First-principles data

TiSr2BaO5 (space group P4/ncc)
functional: r2SCAN with the gap of HSE06, with independent particles
maximum principal long-wavelength index of refraction: 1.95
single-oscillator energy E0: 9.3 eV